DFT results

Within r²SCAN+rVV10 with HSE06 band edges, R-3c AlF3(01-12) on R-3c GaF3(01-12) is found to have a valence band step from GaF3 to AlF3 of 0.22 eV and a conduction band step from GaF3 to AlF3 of 3.20 eV.

a ZnSnAs2(110)/InGaP2(112) [zincblende (110)] stack, coincidence cell 3 was studied in HSE06 (remark: not checked against measurements), where its valence band step from InGaP2 to ZnSnAs2 equals 0.48 eV and its conduction band step from InGaP2 to ZnSnAs2 equals -0.65 eV.

a BeTe(100)/InGaP2(001) [zincblende (100)] stack, coincidence cell 4 was studied in HSE06 (remark: not checked against measurements), where its valence band step from InGaP2 to BeTe equals 0.56 eV and its conduction band step from InGaP2 to BeTe equals 1.14 eV.

a ZnO(10-10)/6H SiC(0001)B stack was studied in r²SCAN+rVV10 with HSE06 band edges (remark: this method missed its lab check), where its valence band step from SiC to ZnO equals -2.25 eV and its conduction band step from SiC to ZnO equals -2.64 eV.

an InAs(110)/AlInAs2(112) [zincblende (110)] stack, coincidence cell 2 was studied in r²SCAN+rVV10 with HSE06 band edges (remark: not checked against measurements), where its valence band step from AlInAs2 to InAs equals 0.22 eV and its conduction band step from AlInAs2 to InAs equals -0.89 eV.

Within r²SCAN+rVV10 with dielectric-dependent hybrid r²SCAN band edges, a GaP(110)/ZnGeAs2(110) stack (remark: not checked against measurements) is found to have a valence band step from ZnGeAs2 to GaP of -0.65 eV and a conduction band step from ZnGeAs2 to GaP of 0.68 eV.

Within r²SCAN+rVV10 with HSE06 band edges, a trigonal Pr2O3(0001)/BaCu4S3(010) stack (remark: 4f levels left out) is found to have a valence band step from BaCu4S3 to Pr2O3 of -2.88 eV and a conduction band step from BaCu4S3 to Pr2O3 of 1.45 eV.

a CuInO2(01-12)/FeAs2(010) stack was studied in r²SCAN+rVV10 with HSE06 band edges, where its valence band step from FeAs2 to CuInO2 equals -0.59 eV and its conduction band step from FeAs2 to CuInO2 equals -0.22 eV.

an YCuO2(11-20)/rhombohedral MoS2(0001) stack was studied in r²SCAN+rVV10 with HSE06 band edges, where its valence band step from MoS2 to YCuO2 equals -0.07 eV and its conduction band step from MoS2 to YCuO2 equals 2.45 eV.

F-43m InSb(110) on Amm2 BaTiO3(010) was studied in r²SCAN+rVV10 with HSE06 band edges, where its valence band step from BaTiO3 to InSb equals 3.06 eV and its conduction band step from BaTiO3 to InSb equals -0.37 eV.

an AlP(110)/Ba2MgWO6(110) stack was studied in r²SCAN+rVV10 with HSE06 band edges, where its valence band step from Ba2MgWO6 to AlP equals 2.23 eV and its conduction band step from Ba2MgWO6 to AlP equals 0.21 eV.

Within r²SCAN+rVV10 with HSE06 band edges, a FeGa3(101)/InGaSb2(112) [zincblende (110)] stack is found to have a valence band step from InGaSb2 to FeGa3 of -0.32 eV and a conduction band step from InGaSb2 to FeGa3 of 0.49 eV.